First-principles data

| compound | space group | case | theory | remark | result |
|---|---|---|---|---|---|
| MoReS<sub>4</sub> | - | 2D sheet, +4% in-plane biaxial strain | PET-OMAD-S (machine-learned potential) | - | strain-induced change in total energy 33.12 meV per atom; mean in-plane 2D stress (positive = tensile) 4.500 N/m |
| ordered Ta<sub>0.6</sub>Nb<sub>0.4</sub>N | #38 | - | optB86b-vdW | doubtful: it includes the strain energy of another functional's geometry | formation energy -1.34 eV/atom |